bare α-Al<sub>2</sub>O<sub>3</sub> (0001) substrate, surface Al atom (bonded to 3 O, and to O of the adsorbate; 0.5 Å above the adsorbate-free surface's top heavy atom) beside intact adsorbed hexafluoroacetylacetone (enol), coverage = 0.73/nm2 by r2SCAN+rVV10 (remark: at best metastable, as a reacted form is lower; a bond of the surface opens) -> shortest bond length Al-O 1.70 Å, longest bond length Al-O 1.86 Å, bond length Al-O (to the adsorbate) 1.81 Å